S diffusion along the coincidence interface of Rh(111) with N-terminated wurtzite AlN(000-1), coincidence-site match of 4:3 surface cells, θ = 30°, AlN strain -0.1%, -0.1%; RPBE (remark: the same calculation in r2SCAN missed its lab check; an idealized interface); relative energy of substitutional S, referenced to the most stable S state there: 0.00 eV
third transition state for Si–N bond breaking in silicon nitride wet etching by aqueous HF$_{2}$⁻ (cluster model SiF$_{3}$-NHSiH$_{3}$), 2 further explicit waters, etchant at 1 mol/L, associative path; at this point: Si-O forms and H transfer; ωB97M-V/SMD//B3LYP-D4; Wiberg bond index of the Si–N bond to the leaving group: 0.49; charge of the central Si in Knizia's intrinsic atomic orbital scheme: 2.04 e; charge of the departing N atom in the intrinsic atomic orbital basis: -0.98 e; Wiberg bond index (WBI) for the incipient Si–O bond: 0.05
amorphous-phase ZrSiO$_{4}$, reaction Si-O + NH3 → Si-NH2 + H-O of one molecule with one Si-O bond, at one typical 1.68 Å bond of the attacked SiO4 unit, leaving O shared by 2 Si and 1 Zr, its other bonds at 87° and 123° to this one; r2SCAN+rVV10 (remark: a learned potential made the glass; the highest of 3 saddles; a higher saddle may lie on the way); computed Γ-point band gap of the cell at the transition state: 3.46 eV
HBr-adsorbed rutile SnO$_{2}$(110) (surface density 2.3 HBr nm⁻², no preadsorbed species), in-plane supercell area: 1.29 nm2; r2SCAN+rVV10 (remark: sensitive to the slab's thickness); average Bader charge, before surface modification, on surface Sn atoms that receive 1 added Br: 2.53 e; mean Bader charge of surface Sn bonded to 1 added Br, after modification: 2.46 e; mean Sn–O back-bond length before modification, for back bonds that stay intact, surface Sn bonded to 1 of the added Br: 2.035 Å; mean interatomic distance along intact Sn–O back bonds in the modified surface, for surface Sn binding 1 added Br: 2.092 Å
SiH$_{3}$N(CH$_{3}$)$_{2}$ on Si-terminated Mo$_{3}$Si(110) with 16.3 O atoms per nm² preadsorbed, periodic surface cell of 1.35 square nanometres; r2SCAN+rVV10//rev-vdW-DF2 (remark: the same calculation in rev-vdW-DF2 missed its lab check on clean surfaces; the surface itself rearranges; the layer rearranges into a lower form than its reference; it may split as it lands; the search may have missed a lower arrangement of the layer; may include a further rebuilding of the surface; it binds differently on the clean surface); change in adsorption energy relative to the clean surface (positive = weaker binding): 0.05 eV
H_i defect in amorphous In-Sn oxide, cation ratio In:Sn = 5:1, average of 10 sites, each coordinated by 2 In; HSE06 (remark: a learned potential made the glass; not checked against measurements; in r2SCAN it would probably ionise first at most sites; a larger cell would probably lower r2SCAN's barrier at some sites); min. hopping barrier (single hop), H moving among metals, charge state -1: 0.78 eV
Al_Si near the SiO$_{2}$/Al$_{0.25}$Ga$_{0.75}$N polar-face interfaces, 5.7 Å into the amorphous SiO2 from interface 2, the N face, (000-1), of Al0.25Ga0.75N against SiO2, at a site bonded to 4 O, Fermi level at the VBM of Al0.25Ga0.75N, against fcc Al and Si; r²SCAN (remark: one site in one model; includes a wider rearrangement of the stack; not converged with the cell's size; not checked against measurements); formation energy of the defect with charge q = +2: 2.56 eV
the aqueous cleavage of the Ti-N bond of Ti(OH)3-NHTi(OH)3 (a cluster model of the oxidised surface of a nitride of Ti) by two HF, 3 further explicit waters, etchant at 1 mol/L, its parts already together, a path on which the metal first binds the new group; LC-ωPBE-D3(BJ)/SMD//B3LYP-D4 (remark: this method missed its lab check; includes the metal's uptake of water; the metal may hold too few waters; forms with a further bridge, which can be much lower, were left out); G$_{rel}$ of the reactant complex (RC) at 25 °C, with the infinitely separated reactants set to zero: -50.4 kJ mol⁻¹; ΔG(separated reactants → transition state 2) for forming the Ti–F bond at 25 °C: -60.2 kJ mol⁻¹; relative Gibbs energy of TS3 (Ti-N scission, 25 °C, separated reactants = 0): -61.6 kJ mol⁻¹
bare Ge(100) in the p(2×2) buckled-dimer reconstruction, surface Ge atom (bonded to 3 Ge, and to C of the adsorbate; 0.4 Å below the adsorbate-free surface's top heavy atom; one of 2 alike) beside intact adsorbed benzene, adsorbed at an areal density of 0.78/nm²; HSE06 ΔSCF on r2SCAN+rVV10 geometries (remark: a 3p hole stands in for the 3d one); Ge 3d5/2 binding energy (referenced to the vacuum level of the adsorbate-free surface, calibrated to one measured line): 33.73 eV; Ge 3d5/2 binding energy shift relative to the substrate peak: -0.09 eV
tetragonal (P42/nmc) ZrO2 with Sn on 6.25% of the cation sites, clamped to the polar phase's (001) plane at 0% biaxial strain, in its own lowest orientation, one quasi-random Zr30Sn2O64 cell; r²SCAN (remark: not checked against measurements); minimum pseudocubic lattice parameter: 5.068 Å; pseudocubic lattice parameter b$_{pc}$, with a$_{pc}$ ≤ b$_{pc}$ ≤ c$_{pc}$: 5.098 Å; longest edge of the pseudocubic cell: 5.297 Å
aqueous cleavage of the Si-O bond of SiF3-OSO2OH (a cluster model of SiO2 in sulfuric acid) by HF with H3O⁺, 3 additional explicit water molecules, 1 M preassociated etchant, associative pathway; ωB97M-V/C-PCM//B3LYP-D4 (remark: this method missed its lab check); free energy of the adduct intermediate relative to the isolated reactants at 25 °C: -4.1 kJ mol⁻¹
V_Si close to the interface between pseudomorphic Ge and Si(001), 7.5 Å into Si from interface 1, 4-fold Si-coordinated site; HSE06 (remark: one site in one model); total spin moment in charge state -2: 0.00 Bohr magnetons; d$_{min}$(Si–Si) across the vacancy, q = -2: 2.63 Å
O_i defect in amorphous In-Zn oxide, cation ratio In:Zn = 2:1, where at net charge 0 the defect is a peroxide dumbbell, its two O ends bound to In at 2.21/2.37 Å and 2.18/2.18 Å respectively; HSE06 (relaxed in HSE06) (remark: a learned potential made the glass; not checked against measurements, and a related check on crystals missed; one site in one model; includes a lasting rearrangement of the glass); charge-state transition level (0/-1) under the CBM: -0.04 eV; charge-state transition level (-1/-2) under the CBM: 1.26 eV; charge-state transition level (0/-2) referenced to the VBM: 1.40 eV; charge-state transition level (0/-1) referenced to the VBM: 2.05 eV; charge-state transition level (-1/-2) referenced to the VBM: 0.75 eV
Cl-terminated Si(100)-(2×1) with 3.4 Cl per nm² replaced by F, one impact of a neutral 25 eV Ar atom, perpendicular incidence, target point 0.1 Å from the highest Si, line 0.58 Å from F lying 1.5 Å above the top and 0.10 Å from Si lying at the top, substrate at 0 K; r2SCAN molecular dynamics (remark: not checked against measurements; one trajectory, not a mean); number of original slab bonds still broken between the remaining atoms after relaxation: 2; number of bonds newly made in the slab between the atoms left, after relaxation: 2
amorphous ternary oxide containing indium and zinc in a mole ratio of 1 to 3, O atom (bonded to 3 In and 1 Zn; 3.62 Å from the defect) at an O vacancy (charge 0; the missing O was bonded to 3 In and 1 Zn; nearest metals In at 1.8 Å, In at 2.0 Å, Zn at 2.5 Å, In at 2.7 Å and In at 3.5 Å); r²SCAN (remark: such values missed their lab check; a learned potential made the glass; it may ionize in a larger cell); NQCC C_Q for ¹⁷O: -1.73 MHz; EFG asymmetry parameter η: 0.32
Pca2₁ HfO$_{2}$ with Al on 6.25% and Mo on 3.12% of the cation sites, unstressed, a single quasi-random Hf$_{29}$Al$_{2}$MoO$_{64}$ supercell, uniform P reversal in which polar and spacer layers trade places; LDA (remark: not checked against measurements); transition-state energy for polarization switching, relative to the initial polar state: 89.8 meV per formula unit; energy difference between the reversed and initial states at fixed dopant positions: 11.0 meV per formula unit; half of the polarisation reversal 2P_s along the c-axis: 52.1 μC cm⁻²